CoCu3Al8 in C2; DFT (LDA); density of states within about 0.4 eV of the Fermi energy 0.398 states/eV per atom
In2Ga5As2Sb5 in Cm, -1% biaxial strain in the (100) plane; DFT-PBEsol; E(ε) − E(0) 1.963 meV per atom; half-trace of the in-plane stress tensor (compression negative) -1.054 GPa
trigonal RuAg$_{2}$Co$_{3}$ in #156; DFT-PBE; net spin moment 0.78 μB/atom
LuTlPI in R3m, -2.4% biaxial strain in the (0001) plane; PBE+D3(BJ); cell volume per atom 29.0 Å³/atom
Zn2Al5 in C2/m, -3% biaxial strain in the (001) plane; MACE-MPA-0 (machine-learned potential); cell volume per atom 15.8 Å³/atom
trigonal CuZnO$_{2}$ in #156; SevenNet-l3i5 (machine-learned potential) (remark: without LO-TO splitting); highest optical phonon frequency at Γ 413 cm⁻¹
NiAs-type AuSn, biaxial ε$_{∥}$ = -3%, (11$\bar{2}$0) plane; WC; density of states within about 0.2 eV of the Fermi energy 0.343 states/eV per atom; E(ε) − E(0) 17.49 meV per atom; half-trace of the in-plane stress tensor (compression negative) -4.235 GPa
rock-salt LaAs, at 1 gigapascals; DFT (LDA) (remark: doubtful); density of states within about 0.2 eV of the Fermi energy 0.127 states/eV per atom